Simulation summary

When a C vacancy with 3 N in place of 3 Si beside it (charge +2; spin moment 1 μB; 3.7 Å into the 4H-SiC from the interface at the Si face (0001) of 4H-SiC; nearest its centre are C at 1.7 Å, Si at 2.1 Å and N at 2.4 Å) in a stack of SiO₂ on polar 4H-SiC surfaces is calculated with PBEsol on HSE06 geometries (remark: atoms' shifts narrowly missed their lab check; one small model of the interface; includes a wider rearrangement of the stack; atoms move off their sites), the change in initial-state C 1s binding energy caused by the defect at one atom 1.7 Å from its centre is 3.27 eV, the change in initial-state Si 2p binding energy caused by the defect at one atom 2.1 Å from its centre is 1.05 eV, the defect-induced ΔEB(C 1s) (initial state, one atom 2.5 Å from the defect center, lower of 2 distinct values there) is 1.70 eV, the defect-induced chemical shift of the carbon 1s binding energy (initial state, one atom, higher-valued of 2 environments at 2.5 Å from the defect centre) is 3.31 eV, the change in initial-state C 1s binding energy caused by the defect at one atom 2.9 Å from its centre is 2.07 eV and the change in initial-state C 1s binding energy caused by the defect at one atom 3.0 Å from its centre is 1.98 eV.